Computed values

formula	symmetry	case	functional	remark	result
PdPtCu2O4	P2/m	-3% uniaxial strain along [001], other dimensions held	GGA-PBEsol	doubtful	strain energy 16.80 meV per atom
Nb6FeBi2	P-62m, no. 189	under biaxial strain of -3% in the (11-20) plane	MACE-MPA-0 (machine-learned potential)	-	strain energy 18.96 meV per atom; average in-plane normal stress (+ tensile, − compressive) -4.963 GPa
Cd5MgSe4Te2	P3m1, no. 156	-0.8% [11-20] uniaxial strain	GGA-PBEsol	-	strain energy 0.295 meV per atom; σ_uniaxial (tensile > 0) -0.329 GPa
C8H8O2Te2	P-1, no. 2	under biaxial strain of +0.5% in the (001) plane	r2SCAN+D3(BJ)-ATM	-	strain energy 0.041 meV per atom; average in-plane normal stress (+ tensile, − compressive) 0.110 GPa
α-quartz germanium(IV) oxide	P3121, no. 152	-3% [0001] uniaxial strain	PET-MAD-S 1.6 (machine-learned potential)	-	strain energy 3.732 meV per atom; σ_uniaxial (tensile > 0) -2.927 GPa
Ge5C7	Cm	-2.4% biaxial strain in the (001) plane	r²SCAN	doubtful	strain energy 14.61 meV per atom
GaAl4N2P3	R3m, no. 160	under biaxial strain of +0.8% in the (10-10) plane	r²SCAN	-	strain energy 1.386 meV per atom; average in-plane normal stress (+ tensile, − compressive) 1.761 GPa
rhombohedral diantimony tritelluride	-	shear strain of +1.12% between the [1-100] and [0001] directions	PBEsol+D3(BJ)	-	strain energy 0.645 meV per atom; shearing stress (τ) 0.591 GPa